Computed values

BaMgS2 (Pmmn)
functional: DFT (r2SCAN)
formation energy: -2.05 eV per atom

Ba2SrMgO (P4/mmm)
functional: OFR2
formation energy: -1.08 eV per atom

MgZn3O4 (Pmm2)
functional: DFT (r2SCAN)
formation energy: -1.93 eV per atom

InAl3P4 (P3m1)
functional: DFT (r2SCAN)
formation energy: -0.63 eV per atom

Ti6Te3Se (Amm2)
functional: r²SCAN+D3(BJ)
formation energy: -0.74 eV per atom

TaPt2S2Se4 (P3m1)
functional: PET-OMat-S (machine-learned potential)
remark: doubtful: it includes the strain energy of another functional's geometry
formation energy: -0.52 eV per atom

ZnNi2Si2 (I4/mmm)
functional: SCAN
remark: doubtful: it includes the strain energy of another functional's geometry
formation energy: -0.11 eV per atom

Ti2PtSi2 (Immm)
functional: DFT (LDA)
formation energy: -0.91 eV per atom

Ba2Pd (I4/mmm)
functional: LAK
formation energy: -0.39 eV per atom

SrRh2B2N (I4/mmm)
functional: MS2
formation energy: -0.71 eV per atom

Ga4AlN4As (Imm2)
functional: DFT (r2SCAN)
formation energy: -0.58 eV per atom

CaAl4O7 (C2/c)
functional: DFT (LDA)
formation energy: -3.43 eV per atom
experiment: formation enthalpy -3.436 eV/atom (298 K)

Nb6BiSb (Pm-3)
functional: hybrid DFT (HSE06)
remark: doubtful: it includes the strain energy of another functional's geometry
formation energy: -0.28 eV per atom

D019 WIr3
functional: TPSS
formation energy: -0.35 eV per atom

CsKLi2S2 (P4mm)
functional: hybrid DFT (HSE06)
remark: doubtful: it includes the strain energy of another functional's geometry
formation energy: -1.28 eV per atom

KNO3 (R3m)
functional: rMS-RPBEl
formation energy: -0.85 eV per atom
experiment: KNO3 (Pnma): formation enthalpy -492.5 kJ/mol (298 K)

KGeAs (R3m)
functional: DFT-PBEsol
formation energy: -0.31 eV per atom

Sc2SnS4 (C2/m)
functional: DFT (r2SCAN)
formation energy: -1.68 eV per atom

Zr2Ti2PbGa (I4mm)
functional: DFT (r2SCAN)
formation energy: -0.42 eV per atom

Ca2AgSi (Fm-3m)
functional: TM
formation energy: -0.33 eV per atom

NbRu2Ni (P4/mmm)
functional: RPA@r²SCAN
formation energy: -0.20 eV per atom

Sr3P2 (P-3m1)
functional: DFT-PBEsol
formation energy: -1.05 eV per atom
experiment: Sr3P2 (phase not stated): formation enthalpy -160.03 kcal/mol, or -1.3879 eV/atom (298 K)

BaPt4Al (F-43m)
functional: optB86b-vdW
formation energy: -0.49 eV per atom

HfZrTiTe6 (P3m1)
functional: vdW-DF3-opt2
formation energy: -0.82 eV per atom